Computed values

| Formula | Space group | Case | Method | Remark | Result | experimental value |
|---|---|---|---|---|---|---|
| NaLa$_{10}$Ni$_{2}$Ru$_{8}$Si$_{8}$O | Amm2 | - | DFT (r2SCAN) | - | calculated density 6.46 g/cm³; energy relative to competing phases 41 meV/atom; cohesive energy 5.55 eV atom⁻¹; N(E$_{F}$) 0.49 per eV per atom | - |
| La$_{2}$Ta$_{2}$C$_{3}$ (10$\bar{1}$) | C2/m | - | DFT (r2SCAN) | - | electron work function 3.53 eV | - |
| In$_{2}$WO$_{4}$ | Fd$\bar{3}$m | - | DFT (r2SCAN) | - | calculated E$_{g}$ 0.97 eV | - |
| GaAl$_{3}$O$_{6}$ | Cm | - | r2SCAN (on a learned potential's structures, which DFT didn't relax again where its forces were small, with any size correction from that potential's own relaxations) | - | lowest energy barrier for long-range migration of interstitial Cu 0.13 eV | - |
| Cs2WO3 | Immm | (001) surface | r2SCAN+rVV10 | - | surface energy 0.22 J/m^2 | - |
| TiNiCuSn (110) | F$\bar{4}$3m | - | DFT (r2SCAN) | on (110), next to Cu, Ni and Ti | r2SCAN dissociative adsorption energy of H$_{2}$ (adjacent fragments) -1.57 eV | - |
| Zr$_{2}$Al$_{3}$Si | P6$_{3}$/mmc | - | DFT (r2SCAN) | - | E$_{f}$ -0.54 eV atom⁻¹ | - |
| RuBO3 | R-3c | - | DFT (r2SCAN) | - | E$_{f}$ -1.75 eV atom⁻¹ | - |
| K$_{2}$Dy$_{2}$Cu$_{4}$Sc$_{2}$S$_{9}$ | C2/m | - | DD-RSH-CAM | 4f levels left out | calculated E$_{g}$ 2.03 eV | - |
| Na$_{2}$O$_{2}$ | I4$_{1}$/acd | - | DFT (r2SCAN) | - | calculated density 2.48 g/cm³; energy relative to competing phases 16 meV/atom; cohesive energy 3.14 eV atom⁻¹ | Na2O2 (hexagonal, P-62m): density = 2.6 g/cm³ |
| Cs$_{2}$Pd$_{3}$Se$_{4}$ (001) | Fmmm | - | DFT (r2SCAN) | - | surface energy 0.07 J/m^2 | - |
| TlGa9(OH)10F20 | P-1 | (010) surface | DFT (r2SCAN) | - | surface energy 0.81 J/m^2 | - |
| BaBi$_{4}$Ti$_{4}$O$_{15}$ | P1 | - | DFT (r2SCAN) | - | shear modulus G 44 GPa; E 115 GPa | - |
| YAgBr$_{2}$Cl$_{2}$ (100) | Cmmm | - | DFT (r2SCAN) | - | surface energy 0.05 J/m^2 | - |
| MgAl$_{6}$GeN$_{8}$ | P2$_{1}$ | - | HSEsol | - | E$_{f}$ -1.37 eV atom⁻¹ | - |
| MgInAlSiO$_{6}$ | P2$_{1}$ | - | a fit to the RPA's screening (on r2SCAN's bands) | - | range-separation parameter μ 1.50 Å⁻¹ | - |
| Sc$_{5}$Si$_{4}$N$_{5}$ | P4/mmm | - | DFT (r2SCAN) | - | shear modulus G 105 GPa; E 259 GPa | - |
| Ca$_{2}$CuSbTe | P6$_{3}$/mmc | - | r2SCAN+rVV10 | - | net magnetic moment μ 0.00 μ_B/atom | - |
| LiZn2InS4 | I-4 | (100) surface | r2SCAN+rVV10 | - | surface energy 1.11 J/m^2 | - |
| RbAsN$_{2}$ | I$\bar{4}$2d | - | DFT (r2SCAN) | - | E$_{f}$ 0.06 eV atom⁻¹ | - |
| CsMo$_{3}$Se$_{3}$ (11$\bar{2}$0) | P6$_{3}$/m | - | r2SCAN+rVV10 | - | surface energy 0.37 J/m^2 | - |
| ZrNi4Ge2 | P42/mnm | - | DFT-LDA | - | E$_{f}$ -0.56 eV atom⁻¹ | - |
| ZrSe3 | P21/m | - | optB86b-vdW | - | E$_{f}$ -1.10 eV atom⁻¹ | - |
| Ra3Ge2Po6 | R-3c | - | DFT (r2SCAN) | - | V/N 44.6 Å³ per atom | - |